Calculated properties

Crystal & Space group & System & Theory & Remark & Result \\
\hline
NiSi(010) (clean surface, Pnma indexing, b = shortest axis) & - & F atom (bonded to C; one of 3 alike) of intact adsorbed CF3, adsorbate coverage of 0.89 per nm² & RPBE ΔSCF on r2SCAN+rVV10 geometries & its lab check passed, but had no case like this; the thin slab distorts; the surface is metastable, as it has a lower form; at best metastable, as a reacted form is lower & BE(F 1s) relative to the Fermi edge with single-line experimental calibration 686.61 eV \\
low-cristobalite SiO$_2$(101) (single-silanol coverage: 4.9 nm⁻²) & - & band of the C-C stretch of CH3 bonded to C (mixed with the symmetric N-C stretch of CH2 bonded to C and N; rock of CH3 bonded to C; the higher in wavenumber of 2 such; 5 modes per cell) at the reacting site after the step O-H* + Hf(NEt2)4 → O-Hf(NEt2)3* + HNEt2, cell covering 1.6 square nanometres & rev-vdW-DF2 & the product may have lower forms & average bond length for the stretching mode 1.530 Å \\
uncovered (111) face of iridium & - & band of the Zn-C stretch of CH2 bonded to C and Zn (one mode per cell) at the reacting site before the step ZnEt* → Zn* + Et* (earlier: ZnEt2 dissociates at its bond to Et), cell covering 1.0 square nanometres & r2SCAN+rVV10 & not checked against measurements; noisy force constants & IR intensity per cell from the dynamic dipole normal to the surface 3.1 km/mol \\
the reaction WCl6* → WCl5* + Cl* on Si-terminated tetragonal WSi2(112) precovered with 4.8 I per nm² & - & 1.24 nm² cell & harmonic transition-state theory on RPBE//rev-vdW-DF2 & the saddle has no imaginary mode on a rigid slab; the layer rearranges into a higher form than its reference, and a lower one may exist; may be too fast, as any rise to the separated fragments isn't counted & log10 of the probability of reaction per impinging gas molecule at 300 °C, provided the layer does not block it -17.5 \\
entrance-channel complex of the gas-phase Mo(CH$_2$CHCHCH$_2$)$_2$ + SiH$_2$Cl$_2$ → Mo(CH$_2$CHCHCH$_2$)$_2$(SiH$_2$Cl)Cl oxidative addition & - & triplet spin state & ωB97M-V//ωB97X-D3(BJ) & not checked against measurements & ΔH_298 with respect to the isolated reactants -32.1 kJ mol⁻¹ \\
fluorinated monoclinic HfO2(-111), with 18.3 F per nm² & - & ligand transfer F* + PCl3 → Cl* + PFCl2, which hands Cl to a top Hf atom (originally bonded to 5 F and 3 O), 1.31 nm² cell & rev-vdW-DF2//r2SCAN+rVV10 & r2SCAN+rVV10 missed its lab check on barriers; a lower path may exist; other bonds change too; the product has a lower form; the starting site has a lower form; the surface is metastable, as it has a lower form & E$_a$,overall (largest rise from any state to a later one, incl. desorption) 1.35 eV \\
NH$_2$/NH-terminated β-Si$_3$N$_4$(0001) (6.0 NH$_2$ nm⁻², 6.0 NH nm⁻²) & - & band of the antisymmetric N-H stretch of weakly hydrogen-bonded NH2 bonded to Si (one mode per cell) at the reacting site after the step N-H* + Ru(EtCp)(dmpd) → N-Ru(EtCp)* + Hdmpd (dmpd = 2,4-dimethylpentadienyl), cell covering 1.5 square nanometres & rev-vdW-DF2 & not checked against measurements; the product may have lower forms & IR intensity per cell from the dynamic dipole normal to the surface 9.1 km/mol \\
wurtzite-type ZnO(0001) with a hydroxyl coverage of 5.6 bridging OH per nm² & - & reaction O-H* + O-ZnMe* → (O)2Zn* + CH4 (later ligand exchange; following O-H* + ZnMe2 → O-ZnMe* + CH4; the grafted Zn is bonded to one O and one OH of the surface), calculated in a cell of 1.08 square nanometers & transition-state theory on RPBE//r2SCAN+rVV10 & r2SCAN+rVV10 missed its lab check on barriers; may be largely strain; the polar slab has an unscreened field & log₁₀(k/s⁻¹) for barrier crossing at 100 °C -9.1; log₁₀(k/s⁻¹) for barrier crossing at 200 °C -4.7; log₁₀(k/s⁻¹) for barrier crossing at 300 °C -1.8; log₁₀(k/s⁻¹) for barrier crossing at 400 °C 0.2 \\
amorphous InGaZnO_x (In/Ga/Zn molar ratio 1/3/2) & - & O atom (neighbours Ga at 1.84 Å (which has 4 O), Zn at 1.93 Å (4 O), In at 2.15 Å (5 O)), defect-free, melt-quenched sample 6, broadened by 1 eV, energy scale aligned to the experimental peak of ZnO & r2SCAN with half a core hole & such values missed their lab check; a learned potential made the glass & onset energy of the oxygen K-edge NEXAFS spectrum at the 0.25 Mb level 531.72 eV; O K-edge absorption centroid position in the 528–548 eV window 538.74 eV; energy position of peak 1 of 3 in the O K-edge X-ray absorption near-edge structure 535.2 eV; O K-edge photoabsorption peak location (no. 2 of 3) 540.8 eV; O K-edge photoabsorption peak location (no. 3 of 3) 545.3 eV \\
SiC & P63mc & Cr on Si's site at the C core of the basal 30° Shockley partial, 4H polytype, Burgers vector 1/3⟨1-100⟩, line along ⟨11-20⟩, glide plane (0001), core structure: glide set, with its core atoms paired along the line, one defect per 12.3 Å of line & DFT-r2SCAN & - & distance between chromium and its closest atom in the bulk, charge 0 1.95 Å; Löwdin partial charge of Cr in the bulk for the 0 charge state 1.12 e; Hirshfeld moment on the Cr atom in the bulk crystal (q = 0) 1.94 μ_B; V$_{rel}$ in bulk (charge state 0) 3.0 Å^3 \\
m-ZrO$_2$ & - & Hf atom occupying a Zr lattice site next to a N atom occupying an O lattice site (Hf$_\text{Zr}$–N$_\text{O}$), charge +2, spin 1/2, on the O site with 3 Zr at a mean 2.09 Å, about C1 symmetry, nucleus: O with 1 Hf at 2.13 Å and 3 Zr at 2.14 to 2.29 Å, 2.61 Å from the atom with the most spin & DD-PBE0 on HSE06 geometries & - & ¹⁷O isotropic hyperfine coupling constant -3.22 MHz; ¹⁷O anisotropic hfi parameter (A∥ − a)/2 -2.14 MHz; eQV_zz/h at the ¹⁷O nucleus -0.94 MHz; spin-up minus spin-down electron count in the atom's Voronoi cell 0.011 electrons \\
amorphous Al$_2$O$_3$ bearing 7.2 OH groups per square nanometer & - & C atom (in C16H41HfN4; bonded to 3 H and C; one of 8 alike) of reacted Hf(NEt2)4 (turned into C16H41HfN4 (with H from the slab, on O)), adsorbate coverage of 0.45 per nm² & HSE06 ΔSCF on r2SCAN+rVV10 geometries & its lab check passed, but had no case like this; one small patch, and a learned potential made the glass; the surface is metastable, as it has a lower form; other products may be lower & binding energy E$_b$ of the carbon 1s level with respect to the vacuum level of the surface without adsorbates (calibrated to one measured line) 289.87 eV \\
reaction Ru(PhEt)(chd)* → Ru(chd)* + PhEt* on Ru(10-15) precovered with 5.9 O per nm² & - & 1.69 nm² cell, PhEt: ethylbenzene, chd: 1,3-cyclohexadiene & r2SCAN+rVV10//rev-vdW-DF2 & the same calculation in rev-vdW-DF2 missed its lab check on clean surfaces' barriers; a bond is so stretched that an adsorbate may be little more than its pieces; the layer rearranges into a higher form than its reference, and a lower one may exist; the search may have missed a lower arrangement of the layer & activation barrier relative to the adsorbed reactant 0.10 eV \\
a-InGaZnO$_4$ (low density, 5.24 g/cc) & - & O atom (bonded to 2 In, 1 Ga and 1 Zn; 3.05 Å from the defect) at an O vacancy with one H 2.1 Å away (charge -1; as H on metal; the missing O was bonded to 2 Ga and 1 Zn; the metals nearest to the vacant site are Ga at 1.4 Å, Ga at 1.4 Å, Zn at 1.9 Å, Ga at 3.8 Å and In at 3.8 Å) & LAK on r2SCAN geometries & such values missed their lab check; a learned potential made the glass; metals trap two of the electrons, and in HSE06 such forms are almost never as stable as charge +1 & NQCC C_Q for ¹⁷O -2.31 MHz \\
a-In-Zn-O (cation ratio In:Zn = 1:2) & - & O atom (bonded to 1 In and 3 Zn at 2.00 to 2.17 Å), pristine, quenched model 4 & HSE06 on r2SCAN geometries & such values missed their lab check; a learned potential made the glass; the sign means little, as η is near 1 & NQCC C_Q for ¹⁷O 2.23 MHz \\
an extra Mo atom in amorphous SiOₓ with x = 1.75 & - & charge +3, mean over cells' lowest sites & DFT-r2SCAN & this method missed its lab check; the glass is a bond-switching model & d$_{min}$(Mo–X), X = any neighbouring atom 2.07 Å \\
gas-phase protolysis Ni(CH2CHCH2)Cp + CH3CH2OH → Ni(CH2CHCH2)(CH3CH2O) + CpH & - & - & transition-state theory with Eckart tunneling on ωB97M-V//ωB97X-D3(BJ) & this method missed its lab check on rates & log10(k$_∞$/cm³ molecule⁻¹ s⁻¹) at 100 °C -27.3; log10(k$_∞$/cm³ molecule⁻¹ s⁻¹) at 200 °C -24.2; log10(k$_∞$/cm³ molecule⁻¹ s⁻¹) at 300 °C -22.5; log10(k$_∞$/cm³ molecule⁻¹ s⁻¹) at 400 °C -21.3 \\
bare (100)-oriented silicon surface with asymmetric dimers in a primitive (2×2) pattern & - & C atom (bonded to H and 2 C; one of 3 alike) of intact adsorbed aniline, adsorbate coverage of 0.85 per nm² & HSE06 ΔSCF on r2SCAN+rVV10 geometries & not checked against measurements; less sure, as electrons probably drifted into a level that the hole pulls down & core-level C 1s binding-energy shift relative to C bonded to H and 2 C in gaseous aniline, a mean over 3 such atoms -0.32 eV \\
a-Ga-Zn-O (cation ratio Ga:Zn = 1:2) & - & Zn atom (bonded to 4 O; 3.96 Å from the defect) at interstitial H (charge -1; as a hydroxyl; nearest metals Zn at 2.2 Å, Zn at 2.4 Å, Zn at 2.4 Å, Zn at 2.5 Å and Zn at 2.6 Å) & DFT-r2SCAN & not checked against measurements; a learned potential made the glass; metals trap two of the electrons, and in HSE06 such forms are almost never as stable as charge +1; includes a lasting rearrangement of the glass; without the cell's charged background, about 0.2 eV higher per unit of positive charge; with the core hole its sign may differ & initial-state contribution to the Zn 1s binding energy shift from the average over Zn atoms in the defect-free film 0.03 eV; initial-state Zn 1s core-level binding energy shift relative to the same atom in the defect-free structure -0.06 eV \\
wurtzite AlN & P63mc & Ge on Al's site next to Mg on Al's site, charge -1, spin 1/2, about C1 symmetry & r2SCAN on HSE06 geometries & this charge is never the stable one & summed spin population Σρ(Al) 0.17 electrons; summed spin population Σρ(Ge) 0.28 electrons; summed spin population Σρ(Mg) 0.00 electrons; summed spin population Σρ(N) 0.55 electrons \\
Cl-covered Nb(110) (4.9 Cl atoms per nm² on the terrace) & - & etch step *NbOCl + *Cl → NbOCl2(g) (the Nb is an adatom, and takes Cl from the terrace), simulation cell with a 1.23 nm² cross-section parallel to the surface & RPBE//r2SCAN+rVV10 & not checked against measurements; the saddle may be that of another motion & reverse activation barrier relative to the adsorbed products 0.12 eV \\
OH/H-terminated GaN(10$\bar{1}$0) (OH on every top Ga, H on every top N) with 2.0 OH nm⁻² exchanged for Br & - & reaction OH(surface) + 1/2 Br2(g) → Br(surface) + 1/2 O2(g) + 1/2 H2(g), simulation cell with a 0.99 nm² cross-section parallel to the surface & rev-vdW-DF2//r2SCAN+rVV10 & not checked against measurements & coverage-averaged reaction energy, 0 → this coverage 1.36 eV \\
ZrSi$_2$ & #63 & Be atom occupying a Si lattice site (Be$_\text{Si}$), energetically preferred site among the inequivalent ones & DFT-r2SCAN & not checked against measurements & solution energy of Be relative to bulk Be and bulk Si -0.05 eV \\
3-atom Mo cluster on the bare InP(110) surface & - & putative ground state, reactive adsorption included & DFT-PBEsol & the same calculation in r2SCAN+rVV10 missed its lab check; an atom lies within the surface; the lowest form lies wholly beneath the top layer; it reacts with the surface, and a lower structure may well be missing & binding energy per atom relative to isolated adatoms (positive = bound) 0.84 eV; E$_{form}$ per atom (vs. bulk metal) 1.16 eV \\
aqueous-phase reaction in which ClO⁻ oxidizes the Ge-Ge bond of the germanium model cluster GeH$_2$(OH)-GeH$_3$ & - & 3 extra explicit H2O, [etchant] = 1 M, multistep oxidation pathway & ωB97M-V/SMD//B3LYP-D4 & this method missed its lab check; the change with temperature is unreliable; only the oxidant's O transfer was searched, and its Cl transfer may be much faster; ωB97M-V's barriers for Ge and SiGe are far above those from measured etch rates & overall free-energy barrier ΔG‡ (80 °C, largest climb from the reactants or any earlier minimum) 105.7 kJ mol⁻¹; log10 of the pseudo-first-order Eyring rate constant per bond in s⁻¹ at 80 °C and 1 mol/L etchant -2.8 \\
amorphous InGaZnO_x (In/Ga/Zn molar ratio 2/1/1) & - & In atom (bonded to 5 O; 3.14 Å from the defect) at an O vacancy with one H 3.7 Å away (charge -1; as H on metal; the missing O was bonded to 1 In, 1 Ga and 1 Zn; the metals nearest to the vacant site are In at 2.2 Å, In at 2.6 Å, Ga at 3.3 Å, Zn at 3.6 Å and Ga at 3.8 Å) & DFT-r2SCAN & not checked against measurements; a learned potential made the glass; it may ionize in a larger cell; metals trap two of the electrons, and in HSE06 such forms are almost never as stable as charge +1; includes a lasting rearrangement of the glass; without the cell's charged background, about 0.2 eV higher per unit of positive charge; with the core hole its sign may differ & initial-state contribution to the In 1s binding energy shift from the average over In atoms in the defect-free film -0.12 eV; initial-state In 1s core-level binding energy shift relative to the same atom in the defect-free structure 0.02 eV \\
first TS on the Sn–O cleavage pathway for attack of HF together with H$_3$O⁺ on the SnO$_2$ model cluster Sn(OH)$_2$F-OSn(OH)$_3$ in water & - & 3 further explicit waters, etchant at 1 mol/L, its parts already together, a path on which the metal first binds the new group; at this point: Sn-F forms and 2 H transfers & B3LYP-D4/C-PCM & - & magnitude of the imaginary vibrational frequency 55 cm-1 \\
a-In-Ga-O (cation ratio In:Ga = 1:2) & - & Ga atom (with a share of the trapped electrons; neighbours O at 1.83, 1.92 and 1.98 Å; nearest metal Ga at 2.47 Å; 1.69 Å from the defect) at an O vacancy (charge 0; the missing O was bonded to 2 Ga; nearest metals Ga at 1.6 Å, Ga at 1.7 Å, Ga at 2.6 Å, In at 3.3 Å and In at 3.5 Å) & r2SCAN ΔSCF & not checked against measurements; a learned potential made the glass & Ga 2p core-level binding energy shift relative to the Ga average in the defect-free film -0.17 eV \\
clean Al(111) single-crystal surface & - & ordered monolayer of the phosphonic acid C6H6F9O3P (R-PO(OH)2 → RPO3H* + ½ H2, R = 1H,1H,2H,2H-perfluorohexyl), coverage 2.42 molecules nm⁻², 1 per surface cell & optB88-vdW on rev-vdW-DF2 geometries & not checked against measurements; a thicker slab binds a little more weakly & energy change per molecule on reaction of the gas with the uncoated surface (negative if energy is released) -3.19 eV \\
Si$_2$CN$_4$ & #41 & Cr atom occupying a C lattice site (Cr$_\text{C}$) & DD-RSH-CAM & the carriers may be the host's own; a charge may not be stable; this method missed its lab check & minimum stable charge q$_{min}$ -4 e \\
dangling bond of N3≡Ga• type near the SiO$_2$ interface with both polar faces of GaN & - & 0.7 Å into the GaN from interface 1, the Ga face, (0001), of GaN against SiO2, total charge 0, reaction: Ga-Cl + H2O → Ga-OH + HCl & HISS + transition-state theory with a kT/h prefactor & one path at one site in one model; not checked against measurements & log10(k$_f$/s⁻¹) with zero-point energy correction at 125 °C -11.5; log10(k$_f$/s⁻¹) with zero-point energy correction at 400 °C -1.3; decadic logarithm of the ZPVE-corrected rate constant of the reverse reaction in s⁻¹ at 125 °C 8.8; decadic logarithm of the ZPVE-corrected rate constant of the reverse reaction in s⁻¹ at 400 °C 10.7 \\
MoP & P-6m2 & Zn on Mo's site, rich limits set by the pure elements or spontaneous vacancies, ignoring other compounds & RPBE on r2SCAN geometries & not checked against measurements & solution energy of Zn under Mo-rich conditions, relative to bulk Zn 2.73 eV; solution energy of Zn under P-rich conditions, relative to bulk Zn 1.48 eV \\